Calculated properties

Within r2SCAN meta-GGA, the (201) face of cubic Ga1 Ir1 V6 (No. 200) is found to have a vacuum work function of 4.44 eV.
Interstitial Ca in rhombohedral LaAlO3 (R-3c) was studied in r²SCAN, against HSE06's band edges, where its energy separation between the deepest defect level and the nearest band edge equals 1.19 eV.
Within r2SCAN meta-GGA, orthorhombic C3 Ce3 Fe1 (No. 63) is found to have a bulk modulus of 106 GPa.
A neutral O vacancy in trigonal Cd1 Ir2 O6 (No. 162) was studied in r2SCAN meta-GGA, where its net magnetic moment of the vacancy supercell relative to the pristine supercell equals 0.00 μB.
Within r2SCAN meta-GGA, tetragonal Ge1 O5 Sr3 (No. 140) is found to have a modulus of rigidity of 53 GPa and a Young's modulus E of 133 GPa.
Within r2SCAN meta-GGA, orthorhombic Au5 Pd3 (No. 65) is found to have a modulus of rigidity of 33 GPa and a Young's modulus E of 93 GPa.
Within r2SCAN meta-GGA, cubic Hf15 O32 V1 (No. 229) is found to have a ΔEf of -3.68 eV atom⁻¹.
Ca3PdPt8 (R3m) was studied in r²SCAN+rVV10, where its magnetic moment per atom equals 0.00 μB/atom.
Within r2SCAN meta-GGA, cubic Os1 Pt1 Sc2 (No. 225) is found to have an average volume per atom of 16.9 A^3/atom.
cubic Ga1 Li1 Mg1 Pd1 (No. 216) was studied in r²SCAN+rVV10, where its density equals 5.79 g/cm³, its energy above the convex hull of competing phases equals -8 meV/atom, its cohesive energy equals 3.28 eV atom⁻¹ and its DOS(EF) equals 0.31 per eV per atom.
The (110) face of tetragonal Hg1 Mg4 (No. 87) was studied in r2SCAN meta-GGA, where its vacuum work function equals 3.78 eV.
Within r2SCAN meta-GGA, monoclinic Cu2 Mg1 S2 Si1 Te2 (No. 5) is found to have an electronic contribution to the dielectric constant from r2SCAN of 7.68.
Within r2SCAN meta-GGA, the (110) face of L12 lanthanum tristannide is found to have a specific surface energy of 0.65 J m-2.
Within r²SCAN, harmonic, tetragonal Ge2 La1 Ni1 Ru1 (No. 129) is found to have a frequency of the lowest-lying optic mode at the Brillouin-zone centre (r²SCAN, imaginary taken as negative) of -31 1/cm, a r2SCAN frequency of the highest-lying Γ phonon before the LO-TO correction of 287 1/cm, a softest cell-doubling zone-boundary phonon in r2SCAN (imaginary frequencies given as negative) of -36 1/cm, a frequency of the leading phonon instability in r²SCAN (negative, 0 if no mode is unstable) of -36 1/cm and a maximum phonon frequency (r2SCAN) of 287 1/cm.
Within r2SCAN meta-GGA, tetragonal Ag1 Pd14 Sb1 (No. 123) is found to have a bulk modulus of 175 GPa.
Sc2PtAs (P21/m) was studied in r2SCAN meta-GGA, where its magnetic moment per atom equals 0.00 μB/atom.